Calculated properties

## ordered Ta₀.₅Nb₂.₅Ru [I4/mmm]
DFT-LDA results
remark: doubtful: it includes the strain energy of another functional's geometry
energy of mixing from Ta3Ru and Nb3Ru in the P4/mmm structure: 6.362 meV/atom